MoO3* dissociation to MoO2* + O* at the (321) surface of molybdenum was studied in optB88-vdW//rev-vdW-DF2 (remark: the same calculation in rev-vdW-DF2 missed its lab check), where its activation energy (Ea) relative to the adsorbed reactant state equals 0.23 eV and its ETS − E(gas-phase reactant) equals -7.12 eV.

the elementary step CHCHC* + * → CHC* + CH* on Ru(10-11) was studied in optB88-vdW//rev-vdW-DF2 (remark: the same calculation in rev-vdW-DF2 missed its lab check), where its activation energy (Ea) relative to the adsorbed reactant state equals 0.59 eV.

the reaction N2H4* → 2 NH2* on Rh(111) precovered with 6.0 Cl per nm² (1.01 nm² cell) was studied in rev-vdW-DF2 (remark: this method missed its lab check on clean surfaces' barriers; the barrier may be too low, as DFT didn't follow the whole path), where its activation energy (Ea) relative to the adsorbed reactant state equals 0.82 eV, its transition-state energy relative to the separately adsorbed products equals 1.41 eV and its change in apparent activation energy relative to the clean surface, both measured from the gas phase equals 0.22 eV.

Within RPBE//rev-vdW-DF2, the reaction SiN(CH3)2* → N(CH3)2* + Si* on Si-terminated C54-TiSi2(111) (remark: the surface itself rearranges) is found to have an activation energy (Ea) relative to the adsorbed reactant state of 0.40 eV.